Calculated properties

Q: What does r2SCAN+rVV10 give for half-Heusler CePdBi?
A: The constant-volume specific heat (Cv, 298 K) is 0.161 J/(g K).